Calculated properties

With DD-RSH-CAM, we obtain for interstitial C in MgO in Fm-3m (remark: a lower state may be missing; the host's gap may be too wide; this method missed its lab check) a transition level above valence band (+1/0) of 4.20 eV, a transition level below conduction band (+1/0) of 4.33 eV, a transition level above valence band (0/-1) of 6.73 eV, a transition level below conduction band (0/-1) of 1.79 eV, a transition level above valence band (-1/-2) of 7.10 eV and a transition level below conduction band (-1/-2) of 1.43 eV.
With r2SCAN+rVV10 with spin–orbit coupling, we obtain for the in-layer Ti interstitial defect in free-standing ML 2H-MoSe₂ (remark: the same atoms are lower as another defect; such values missed their lab check) a transition level above valence band (+1/0) of -0.04 eV, a transition level below conduction band (+1/0) of 1.50 eV, a transition level relative to the vacuum level (+1/0) of -5.52 eV, a transition level above valence band (0/-1) of 1.47 eV, a transition level below conduction band (0/-1) of -0.01 eV and a transition level relative to the vacuum level (0/-1) of -4.01 eV.
With r2SCAN+rVV10 with spin–orbit coupling, we obtain for an adatom of Cl on free-standing monolayer 1T-PtSe2 (remark: such values missed their lab check) a transition level above valence band (+1/0) of 0.15 eV, a transition level below conduction band (+1/0) of 1.25 eV, a transition level relative to the vacuum level (+1/0) of -5.61 eV, a transition level above valence band (0/-1) of 0.72 eV, a transition level below conduction band (0/-1) of 0.67 eV and a transition level relative to the vacuum level (0/-1) of -5.03 eV.
With HSE, we obtain for free-standing 1T-HfS₂ monolayer with B at the S site (remark: depends on the cell's size; one charge is never the lowest in HSE06 (negative U); such values missed their lab check) a transition level above valence band (0/-1) of 2.20 eV, a transition level below conduction band (0/-1) of -0.01 eV and a transition level relative to the vacuum level (0/-1) of -4.86 eV.
Calculations on O_i in a-Ga-Zn-O (Ga:Zn = 2:1) (at a site where it rests at charge 0 as a peroxide ion, with O bonded to Zn at 1.94 Å, Ga at 2.20 Å, and O bonded to Ga at 1.90 Å, Zn at 2.00 Å) with r²SCAN (remark: a learned potential made the glass; not checked against measurements, and a related check on crystals missed; one site in one model) yield a transition level above valence band (0/-2) of 0.98 eV.
Calculations on Fe adatom on free-standing monolayer 2H-MoS₂ with r2SCAN+rVV10 (remark: such values missed their lab check) yield a transition level above valence band (0/-1) of 2.11 eV, a transition level below conduction band (0/-1) of -0.34 eV and a transition level relative to the vacuum level (0/-1) of -4.05 eV.
With r2SCAN with HSE06 band edges, we obtain for interstitial Fe in Cu2O in Pn-3m (remark: a lower state may be missing; spin-orbit coupling matters here, and is left out; less sure for a partly filled d or f shell) a transition level above valence band (+2/+1) of 0.47 eV and a transition level below conduction band (+2/+1) of 1.56 eV.
Calculations on Ta on Y's site in rhombohedral YOF in R-3m with G0W0@r2SCAN + r2SCAN relaxation energies (remark: spin-orbit coupling matters here, and is left out; less sure for a partly filled d or f shell; the carriers may be the host's own; a charge may not be stable; the host's gap may be too narrow; not converged with the cell's size; not checked against measurements) yield a transition level above valence band (-2/-3) of 6.95 eV.
With DD-RSH-CAM, we obtain for Sn on Al's site in YAl3N4 in Cm (an ordered alloy, on the 2a site with 4 N neighbours at a mean 1.96 Å) (remark: this method missed its lab check) a transition level above valence band (+1/-1) of 3.30 eV and a transition level below conduction band (+1/-1) of 0.97 eV.
With r²SCAN, we obtain for a B-on-N antisite (B_N) in zinc blende boron nitride (lowest-energy configuration for each charge state) (remark: not checked against measurements) a transition level above valence band (-1/-2) of 3.29 eV, a pressure coefficient of the transition level's height above the valence band (-1/-2) of 5 meV/GPa and a pressure coefficient of the transition level's depth below the conduction band (-1/-2) of -2 meV/GPa.
With dielectric-dependent range-separated hybrid r2SCAN, we obtain for Rh_W in free-standing monolayer 2H-WS₂ (remark: such values missed their lab check) a transition level above valence band (0/-1) of 1.93 eV, a transition level below conduction band (0/-1) of 1.00 eV, a transition level relative to the vacuum level (0/-1) of -4.51 eV, a transition level above valence band (-1/-2) of 3.09 eV, a transition level below conduction band (-1/-2) of -0.16 eV and a transition level relative to the vacuum level (-1/-2) of -3.34 eV.
Calculations on a Mn atom occupying a Ti lattice site (Mn_Ti) in anatase titanium(IV) oxide in I4₁/amd, no. 141 (lowest-energy configuration for each charge state) with r²SCAN (remark: not checked against measurements) yield a transition level above valence band (0/-1) of 2.13 eV, a pressure coefficient of the transition level's height above the valence band (0/-1) of 28 meV/GPa and a pressure coefficient of the transition level's depth below the conduction band (0/-1) of -31 meV/GPa.
With G0W0@r2SCAN + r2SCAN relaxation energies, we obtain for a Zr atom occupying a Hf lattice site (Zr_Hf) in monoclinic hafnium(IV) oxide (remark: less sure for a partly filled d or f shell; the host's gap may be too narrow; not converged with the cell's size; not checked against measurements) a transition level above valence band (0/-1) of 5.90 eV.
With r²SCAN, we obtain for the Ga-In pair (Ga_Si–In_Si) in elemental silicon (lowest-energy configuration for each charge state) (remark: the pair may not be bound; one charge would lose its carrier to a band) a transition level above valence band (-1/-2) of 0.87 eV, a pressure coefficient of the transition level's height above the valence band (-1/-2) of -3 meV/GPa and a pressure coefficient of the transition level's depth below the conduction band (-1/-2) of -15 meV/GPa.
Calculations on a C interstitial (Cᵢ) in 4H-carborundum (lowest-energy configuration for each charge state) with r²SCAN (remark: the spin is unsure; not checked against measurements) yield a transition level above valence band (+1/0) of 1.08 eV, a pressure coefficient of the transition level's height above the valence band (+1/0) of 8 meV/GPa and a pressure coefficient of the transition level's depth below the conduction band (+1/0) of -6 meV/GPa.
Calculations on an interstitial H atom (Hᵢ) in A-type lanthanum sesquioxide with r2SCAN with HSE06 band edges (remark: r2SCAN misplaces the host's 4f levels; a lower state may be missing; a charge may not be stable; the host's gap may be too narrow) yield a transition level above valence band (+1/-1) of 3.21 eV and a transition level below conduction band (+1/-1) of 2.07 eV.